Computed values

gas-phase reaction BiCl2I → BiCl2 + I; a collision-limit estimate on ωB97M-V//PBE0-D3(BJ) (remark: not checked against measurements); common logarithm of an upper bound on the high-pressure-limit rate constant in s⁻¹ at 200 °C -3.1; common logarithm of an upper bound on the high-pressure-limit rate constant in s⁻¹ at 300 °C 0.3; common logarithm of an upper bound on the high-pressure-limit rate constant in s⁻¹ at 400 °C 2.7
SiFI/Mo₃Si(110) (Si-terminated); optB88-vdW//rev-vdW-DF2 (remark: the same calculation in rev-vdW-DF2 missed its lab check); ΔE_form (ref. HF(g), SiH₄(g), HI(g), H₂(g)) -3.07 eV